## VW3N4 [Imm2, No. 44], (100) surface plane, film thickness 4.2 Å
SevenNet-l3i5 (machine-learned potential) results
surface energy: 1.92 J/m²

## SrNiCu2 [R3m, No. 160], (11-20) surface plane, film thickness 8.2 Å
DFT-r2SCAN results
surface energy: 1.17 J/m²

## Ni2Se3 [R-3c, No. 167], (10-11) surface plane, film thickness 10.0 Å
DFT-PBEsol results
surface energy: 0.67 J/m²

## In2SnO5 [Cmcm, No. 63], (001) surface plane, film thickness 5.2 Å
r2SCAN+rVV10 results
surface energy: 1.57 J/m²

## KTlAu2Te2 [P-3m1, No. 164], (11-20) surface plane, film thickness 11.6 Å
PET-MAD-S 1.6 (machine-learned potential) results
surface energy: 0.22 J/m²

## ScTiIrNi [F-43m, No. 216], (110) surface plane, film thickness 10.9 Å
DFT-HSE06 results
remark: doubtful: it includes the strain energy of another functional's geometry
surface energy: 1.54 J/m²

## ZnSi2O5 [Cmcm, No. 63], (001) surface plane, film thickness 4.9 Å
DFT-r2SCAN results
surface energy: 0.80 J/m²

## W7Ag [Cmmm, No. 65], (100) surface plane, film thickness 6.3 Å
DFT-r2SCAN results
surface energy: 3.51 J/m²